| Compound | Symmetry | Functional | Computed least direct gap by G0W0 with spin-orbit coupling [eV] | Computed excess of the least direct gap over the band gap by G0W0 with spin-orbit coupling [eV] |
|---|---|---|---|---|
| Zn<sub>2</sub>BeTe<sub>3</sub> | Cmc2<sub>1</sub>, #36 | G0W0 from r2SCAN (with r2SCAN's spin-orbit coupling added) | 2.78 | 0.00 |
| Y<sub>2</sub>Zr<sub>5</sub>O<sub>12</sub>S | P2<sub>1</sub>/m, #11 | G0W0 from r2SCAN (with r2SCAN's spin-orbit coupling added) | 5.21 | 0.04 |
| Cs<sub>2</sub>ZnSe<sub>2</sub> | I4/mmm, #139 | G0W0 from r2SCAN (with r2SCAN's spin-orbit coupling added) | 3.89 | 0.00 |
| Ag2HgSnSe3S | Cm | G0W0 from r2SCAN (with r2SCAN's spin-orbit coupling added) | 0.36 | 0.02 |